DFT results

crystal, symmetry, system, method, remark, result, lab value
HgZn₇In₈P₈S₈, "P1, #1", -, DFT-HSE06, -, computed electronic band gap E_g with SOC included 1.52 eV; crystallographic density D_x 4.61 g cm⁻³; decomposition energy (negative if stable) 56 meV/atom, -
momoiite (Mn₃V₂Si₃O₁₂), -, -, r2SCAN+U, the magnetic order is undecided, total magnetic moment per atom 0.95 μ_B/atom, -
YThPd₂, "Amm2, #38", -, DFT-r2SCAN, -, shear modulus G 21 GPa; Young's modulus (Y) 58 GPa, -
LuCoB₄, "Pbam, #55", -, DFT-r2SCAN, -, K_0 226 GPa, -
Tl₃TaS₄, "I-43m, #217", -, DFT-HSE06, -, computed minimum vertical gap between the valence and conduction bands 3.37 eV; computed electronic band gap E_g with SOC included 2.74 eV, "optical gap 2.6 eV (optical transmittance edge), band gap 2.6 eV"
HgPb3, P4/mmm, -, DFT-r2SCAN, -, crystallographic density D_x 11.61 g cm⁻³; decomposition energy (negative if stable) 9 meV/atom; E_coh per atom 2.22 eV per atom; electronic DOS g(E_F) 0.48 per eV per atom, -
Nd₃BiO₆, "Ia-3, #206", -, DFT-r2SCAN, -, crystallographic density D_x 7.11 g cm⁻³; decomposition energy (negative if stable) 42 meV/atom, -
Ta₅Pd₂, "I4/mmm, #139", -, DFT-r2SCAN, -, shear modulus G 72 GPa; Young's modulus (Y) 195 GPa, -
PdGe₂Si₂₁O₄₈, "C2, #5", -, DFT-r2SCAN, -, ΔE_f -2.75 eV per atom, -
(01-11)-oriented ordered MoTe₀.₅Se₁.₅ surface, "P3m1, #156", -, r2SCAN+D4, may be polar, surface energy per unit area 1.06 J m⁻², -
Mg₄Ti₅MoO₁₆, "P1, #1", -, DFT-r2SCAN, -, K_0 135 GPa, -
Nb₃Al₂C, "P4₁32, #213", interstitial C (Cᵢ), DFT-r2SCAN, -, binding energy (BE) of one additional C atom -1.74 eV; change in cell volume induced by one extra carbon atom 6.3 Å3; net spin moment change of the simulation cell after inserting one carbon atom 0.00 μB, -
(102)-oriented alpha-Cs₂MoO₄ surface, -, -, r2SCAN+rVV10, -, surface energy per unit area 0.32 J m⁻², -
ZnFeSi2O6, C2/c, -, r2SCAN+U+rVV10, -, computed minimum vertical gap between the valence and conduction bands 2.49 eV, -
As2TeSe2, C2/m, (40-1) surface, DFT-r2SCAN, -, surface energy per unit area 0.11 J m⁻², -
Zr₂Zn₂In, "P4/mbm, #127", -, DFT-r2SCAN, -, K_0 110 GPa, -
Pd₃Pt₄Zn, "C2/m, #12", -, DFT-r2SCAN, -, total magnetic moment per atom 0.00 μ_B/atom, -
(10-14)-oriented ordered Mg₀.₅Hg₀.₅Te surface, "R3m, #160", -, DFT-r2SCAN, -, surface energy per unit area 0.31 J m⁻², -
B6P, R-3m, (10-11) surface, r2SCAN+rVV10, -, ionisation energy 6.09 eV, -
Gd3AlO6, Cmc21, -, DFT-PBEsol, -, energy to promote an f electron to empty band states (Hubbard-I limit) 9.2 eV, -
Y₂BiO, "P4/nmm, #129", -, r2SCAN+rVV10, -, crystallographic density D_x 7.57 g cm⁻³; decomposition energy (negative if stable) 37 meV/atom; E_coh per atom 5.70 eV per atom; electronic DOS g(E_F) 0.40 per eV per atom, -
(001)-oriented Zr₃Pd₁₅Si₂ surface, "P4/mmm, #123", -, DFT-r2SCAN, -, WF 4.41 eV, -
ZnGa2GeN4, I-42m, (110) surface, band alignment in G0W0 (on r2SCAN's bands), -, one-shot GW electron affinity at the most stable facet 3.90 eV, -
NaInCl₄, "C2/m, #12", -, r2SCAN+rVV10, -, crystallographic density D_x 3.07 g cm⁻³; decomposition energy (negative if stable) 18 meV/atom; E_coh per atom 3.18 eV per atom, -